DFT results

Crystal  Symmetry  Case  Method  Result
GeSi3O8  Cmmm  -1.5% uniaxial strain along [010]  PBE  first-shell Si bond distance (max.) 1.837 angstrom; strain averaged over the two transverse directions 0.134 %
Zr2Si3C5  #156  -  SCAN  computed smallest direct gap 1.129 eV